Computed values

LAK on r2SCAN geometries predicts that a Ga atom (bonded to 5 O; 3.53 Å from the defect) at an O vacancy (charge 0; the missing O was bonded to 2 In and 1 Ga; nearest metals In at 1.7 Å, Ga at 1.9 Å, In at 2.4 Å, In at 3.4 Å and In at 3.4 Å) in amorphous indium-gallium oxide (2:1 In:Ga) (remark: such values missed their lab check; a learned potential made the glass; it may ionize in a larger cell) has a C_Q(⁷¹Ga) of 14.5 MHz.
r²SCAN gives a Ga atom (bonded to 4 O at 1.79 to 1.91 Å) in amorphous Ga₂O₃ (a-Ga₂O₃) (non-defective cell, melt-quench realization 8) (remark: such values missed their lab check; a learned potential made the glass) a C_Q(⁷¹Ga) of 20.1 MHz and an electric-field-gradient (EFG) asymmetry η of 0.62.